Q: What does DFT-r2SCAN give for Sr₂Pt₄BiAs₃ [P-4m2]?
A: The optical reflectivity R at 450 nm is 35 %, the optical reflectivity R at 550 nm is 46 %, the optical reflectivity R at 633 nm is 50 % and the optical reflectivity R at 650 nm is 51 %.

Task: estimate the DFT-r2SCAN result for CoCu₃Be₄ [P4/mmm].
Answer: optical reflectivity R at 450 nm 61 %, optical reflectivity R at 550 nm 71 %, optical reflectivity R at 633 nm 74 % and optical reflectivity R at 650 nm 75 %

Task: estimate the DFT-r2SCAN result for ScAgAl [P-6m2].
Answer: optical reflectivity R at 450 nm 44 %, optical reflectivity R at 550 nm 50 %, optical reflectivity R at 633 nm 59 % and optical reflectivity R at 650 nm 60 %

Task: estimate the DFT-r2SCAN result for NbCu₃Zn₂ [P4/mmm].
Answer: optical reflectivity R at 450 nm 48 %, optical reflectivity R at 550 nm 38 %, optical reflectivity R at 633 nm 67 % and optical reflectivity R at 650 nm 70 %